Within PBEsol, a (001) slab of Co₅Pt₂ [C2/m] (t_film = 11.4 Å) is found to have a DOS within ~0.2 eV of E_F of 1.106 states/eV per atom, a spin polarization near the Fermi level of -72.01 % and a largest atomic spin magnetic moment of 2.023 μB.
A nanosheet of MgI₂ [R-3m] (1 ML) was studied in r²SCAN+rVV10, where its CBM depth below vacuum equals 2.49 eV.
Within HISS, the (110) surface of Ca2MgPAs [Cmc21] (12.2 Å film) is found to have a theoretical lowest direct bandgap of 1.609 eV.
Within r2SCAN, a substitutional molybdenum impurity at the zinc site (MoZn) in chalcopyrite ZnSnAs₂ (substituted fraction x = 1/8) is found to have a unit-cell parameter a of 5.880 Å, a c-axis lattice parameter of 11.78 Å, an average bond length at the dopant site (4 nearest neighbors) of 2.427 Å and a change in cell volume per atom of 0.654 %.
Within r2SCAN, a (110) slab of Au₃In₂Bi₂ [C2/m] (t_film = 12.2 Å) (remark: doubtful: the cells may differ in a second way, such as a distortion that only some of them made, so their differences needn't come from the stated change) is found to have a workfunction of 4.15 eV.
Within PBEsol+DMFT, a neutral sulfur-site vacancy (v_S) (site 1 of 4) in W₃VS₄Se₄ [P3m1] (calculated in a cell of 36 atoms) is found to have a largest screened d-shell local moment in the paramagnetic phase of 0.530 μB and a largest instantaneous d-shell moment m_inst of 1.845 μB.
SnAu₂F₈ [P-1] was studied in rVV10, where its formation energy per atom equals -1.64 eV/atom.
Within r²SCAN-L, a substitutional cobalt impurity at the molybdenum site (CoMo) in ε-MoO₃ (substituted fraction x = 1/8) is found to have a net μ_spin per cell of 3 μB and a largest atomic spin magnetic moment of 0.979 μB.
Within HSE06, a neutral rhodium-site vacancy (VRh) in Ti2Ni-type Hf₂Rh (calculated in a cell of 24 atoms) is found to have a DOS within ~0.4 eV of E_F of 0.535 states/eV per atom.
Ag₂GaAlO₄ [I-4] was studied in HSE06, where its formation energy per atom equals -1.65 eV/atom.
A (100) slab of SrNi₅P₂ [Immm] (t_film = 9.1 Å) was studied in optPBE-vdW, where its workfunction equals 3.91 eV.
A (11-20) slab of wurtzite MnTe [P6₃mc] (t_film = 8.9 Å) was studied in optB86b-vdW (remark: not the ground state), where its net magnetization equals 2.48 Bohr magnetons per atom.
Within PBEsol, a neutral fluorine-site vacancy (VF) (site 1 of 2) in Li₂CrF₆ [P4₂/mnm] (calculated in a cell of 36 atoms) is found to have a mean radial displacement of the defect's first coordination shell (positive outward) of 0.247 Å and a greatest distance moved by any host atom of 0.358 Å.
Within M06-SX, Mg₃Zn₂STe₄ [Cm] is found to have a theoretical band gap E_g of 1.69 eV.
Within vdW-DF-C09, CoPdPt2Se6 [R-3] is found to have a formation energy per atom of -0.22 eV/atom.
Within r²SCAN+SOC, Ti₅Al₂C₂N [R-3m] is found to have a DOS within ~0.4 eV of E_F of 0.373 states/eV per atom.
Sc₄BBr₃Cl₂ [C2/m] was studied in r2SCAN, where its shortest interatomic distance equals 2.289 Å.
Within HSE06, a neutral gallium-site vacancy (VGa) in BaGa [P6₃/mmc] (24-atom supercell, Ba-rich conditions) (remark: doubtful: it includes the strain energy of another functional's geometry) is found to have a defect formation enthalpy ΔH_f of -0.25 eV.
Within HSE06, a (010) slab of Y₂BiSbO₈ [Cmmm] (t_film = 3.6 Å) is found to have a surface energy of 0.93 J m-2.
Within PBEsol, a (11-20) slab of NiSn (thickness ≈ 14 Å, Sb substituted for the outermost Sn) is found to have a workfunction of 4.71 eV.
Within MS0, Ag3AsS4 [Pmn21] (remark: doubtful: it includes the strain energy of another functional's geometry) is found to have a formation energy per atom of -0.08 eV/atom.
A neutral germanium antisite on the silver site (GeAg) in AgTlGeF₆ [F-43m] (calculated in a cell of 36 atoms) was studied in r2SCAN, where its mean radial displacement of the defect's first coordination shell (positive outward) equals -0.040 Å and its greatest distance moved by any host atom equals 0.084 Å.
A (100) slab of Pb₃SSeTe [C2/m] (t_film = 6.5 Å) was studied in MS-B86bl (remark: doubtful: it includes the strain energy of another functional's geometry), where its surface energy equals 0.38 J m-2.
Within r2SCAN, a (001) slab of La₂In [Pnma] (t_film = 14.6 Å) (remark: doubtful: it includes the strain energy of another functional's geometry) is found to have a surface energy of 0.94 J m-2.
The neutral oxygen self-interstitial (Oᵢ) in NaScBi₂O₆ [R3] (30-atom cell, μ_i = μ_i(pure element)) was studied in r²SCAN+D3(BJ), where its defect formation enthalpy ΔH_f equals 0.83 eV.
Within r2SCAN, a substitutional indium impurity at the copper site (InCu) in Cu₂HgSnTe₄ [I-42m] (substituted fraction x = 1/8) is found to have a substitutional energy of 0.45 eV.
A (010) slab of MgZnTe₂ [Pna2₁] (t_film = 17.7 Å) was studied in HSE06, where its theoretical lowest direct bandgap equals 2.981 eV.
Within HSE06, a (0001) slab of Mg₃Bi₂ [R-3c] (t_film = 8.6 Å) is found to have an ionization energy of 4.47 eV.
PdCuBr₆ [C2/m] was studied in LDA (remark: doubtful: it includes the strain energy of another functional's geometry), where its formation energy per atom equals -0.59 eV/atom.
Within MGGAC, Zr3Ti3GeSi2 [P-62m] is found to have a DOS within ~0.2 eV of E_F of 0.556 states/eV per atom.
A substitutional iron impurity at the copper site (FeCu) (site 2 of 3) in Ca₂Cu₄AlGe₃ [C222] (substituted fraction x = 1/12) was studied in r2SCAN (remark: doubtful), where its net μ_spin per cell equals 2.735 μB.
Within r²SCAN+SOC, a neutral tellurium-site vacancy (VTe) (site 1 of 2) in Y₈ZnP₃Te₄ [R-3m] (calculated in a cell of 32 atoms) is found to have a DOS within ~0.4 eV of E_F of 0.528 states/eV per atom.